According to DFT-LDA, LaZn (Pm-3m, no. 221) has a density of states within about 0.2 eV of the Fermi energy of 0.974 states/eV per atom and a mean carrier speed at the Fermi energy of 4.658 10⁵ m/s.